Calculated properties

[DFT (r2SCAN)] Ni-Al compound Ni₂Al₃ (P-3m1), gold diffusion via vacancies, replacing nickel, with a nickel-site vacancy as its partner: Bader charge of Au in the lowest-energy configuration = -2.94 e, magnetic moment of Au in the lowest-energy state = 0 μB, ΔV_rel (ground state) = 7.1 Å^3, shortest Au–Al interatomic distance in the most stable configuration = 2.55 Å, shortest Au–Ni interatomic distance in the most stable configuration = 2.80 Å
[HSE06 on r²SCAN geometries] AlN (aluminum nitride) (F-43m), cleavage on the (100) plane, fracture surfaces ending in N and Al layers respectively, originally 1.09 Å apart (remark: not checked against measurements; may be of another magnetic state; may depend on the slab's thickness): relaxed W_sep (1×1 cell, total for the two surfaces) = 11.34 J/m²
[PBEsol on rescaled r²SCAN geometries] ZrC (zirconium monocarbide) (Fm-3m), B trapped at a vacancy of Zr, B (4 C neighbours), off-lattice host C, energy incl. vacancy formation, B delivered from B₂H₆ with H₂ released, μ_Zr = pure Zr (remark: not checked against measurements): solution energy without ZPE correction = 6.14 eV, heat of solution with the ZPE correction calculated in r2SCAN = 5.79 eV
[LAK on r²SCAN geometries] amorphous indium-zinc oxide (1:5 In:Zn), Zn atom (bonded to 4 O; 3.02 Å from the defect) at interstitial H (charge -1; as a hydroxyl; nearest metals Zn at 2.4 Å, Zn at 2.6 Å, Zn at 2.7 Å, Zn at 2.9 Å and Zn at 3.0 Å) (remark: such values missed their lab check; a learned potential made the glass; it may ionize in a larger cell; metals trap two of the electrons, and in HSE06 such forms are almost never as stable as charge +1): electric quadrupole interaction constant C_Q(⁶⁷Zn) = 14.2 MHz